Calculated properties

crystal  case  functional  remark  core-level In 3d binding-energy shift (relative to its element's mean in the defect-free film) [eV]
InGaZnO4 in a low-density amorphous state at 4.75 g/cm³  In atom (neighbours O at 2.09, 2.18, 2.21, 2.29 and 2.29 Å; nearest metal Ga at 2.96 Å; 1.85 Å from the defect) at an O vacancy (charge +2; the missing O was bonded to 2 In and 1 Ga; nearest metals In at 1.9 Å, In at 2.5 Å, Ga at 2.7 Å, Ga at 3.4 Å and In at 3.8 Å)  r2SCAN ΔSCF  not checked against measurements; a learned potential made the glass; without the cell's charged background, about 0.2 eV higher per unit of positive charge  1.08